First-principles data

* uncovered (110) face of copper, surface Cu atom (bonded to 12 Cu; 2.5 Å below the surface's top heavy atom; one of 12 alike): r2SCAN on r2SCAN+rVV10 geometries Bader charge on Cu in the ground state 0.02 e, Q$_{Bader}$ of Cu (final state, incl. core-hole charge) 0.55 e